With DFT-LDA, we obtain for AlInN4Sc2 [Cmmm, no. 65] an E_form of -1.68 eV atom⁻¹.